DFT results

1. SnAgCa (No. 187): r2SCAN DOS at the Fermi level (SOC included) 0.23 per eV per atom
2. C10H16Cl3N5Os (C2/c): r2SCAN+rVV10 electron occupation of the 5d subshell per osmium atom 5.6, Os 5d-band center vs. VBM (occupied states) -4.10 eV, electron occupation of the 2p subshell per carbon atom 2.8, C 2p-band center vs. VBM (occupied states) -4.84 eV, electron occupation of the 2p subshell per nitrogen atom 3.3, N 2p-band center vs. VBM (occupied states) -5.46 eV
3. PdIr₂Fe₃ (No. 123): r2SCAN magnitude of ms(Fe) with SOC 3.26 μB
4. CeCl₃F (No. 12): r2SCAN+rVV10 main component Vzz of the EFG tensor at Ce -11.8 ×10²¹ V/m², asymmetry parameter of the electric field gradient at Ce 0.75, main component Vzz of the EFG tensor at F 3.82 ×10²¹ V/m², asymmetry parameter of the electric field gradient at F 0.23
5. YLa₄Te₅ (No. 139): r2SCAN+rVV10 bulk modulus B0 62 GPa
6. MnNiRhSn (F-43m): r2SCAN net magnetic moment μ 1.25 μB/atom [measured: MnNiRhSn (L2_1 Heusler, Fm-3m): saturation moment per atom 1.01 μB]
7. Ba2FeAs2O6 (C2/m): r2SCAN+U nearest-neighbour As–O distance 1.76 Å, nearest-neighbour Fe–O distance 2.05 Å, nearest-neighbour Ba–O distance 2.85 Å
8. CuPt₃Y₂ (No. 194): r2SCAN electron occupation of the 4d subshell per yttrium atom 2.1, centre of gravity of the occupied Y 4d states with respect to the Fermi energy -3.04 eV, electron occupation of the 5d subshell per platinum atom 9.0, centre of gravity of the occupied Pt 5d states with respect to the Fermi energy -3.72 eV, electron occupation of the 3d subshell per copper atom 9.7, centre of gravity of the occupied Cu 3d states with respect to the Fermi energy -2.88 eV
9. ordered Sr₀.₂₅Ca₀.₇₅F₂ (No. 221): r2SCAN shifted to the HSE06 gap static refractive index n(0) 1.46, ion-clamped dielectric constant 2.14, refractive index at a wavelength of 589 nm 1.47, constringence 110, threshold energy for direct absorption of 1 per micrometer 9.47 eV, calculated absorption edge offset above Eg 0.23 eV
10. SnInIr₂Sr (No. 129): r2SCAN (remark: metallic, and in good metals electrons carry most of the heat) B/G 3.06, longitudinal wave speed cL 3.90 km/s, transverse elastic wave velocity vt 1.86 km/s, average elastic wave velocity vm 2.09 km/s, Debye temperature 222 K, minimum lattice thermal conductivity κ_min 0.54 W m⁻¹ K⁻¹
11. AlMg₃Sr₄ (No. 123): r2SCAN λ at the reflectance dip 670 nm, reflectivity at the dip wavelength 54 %
12. Al₂NbTi₃ (No. 164): r2SCAN local magnetic moment on Nb -0.03 μB
13. Y6IrSn2 (P-62m): r2SCAN magnetisation μ0M 0.082 T, spin polarization of the density of states at the Fermi level 78 %
14. C₃₀H₄₁KO₆Si (No. 160): r2SCAN+rVV10 shifted to the HSE06 gap static refractive index n(0) 1.63, ion-clamped dielectric constant 2.65, refractive index at a wavelength of 589 nm 1.66, birefringence in the long-wavelength limit 0.067, birefringence (λ = 589 nm) 0.075, constringence 30
15. BaNaBO₃ (No. 12): r2SCAN electron effective mass 0.58 m_0
16. BiRu2O7 (I212121): r2SCAN DOS at the Fermi level (SOC included) 0.18 per eV per atom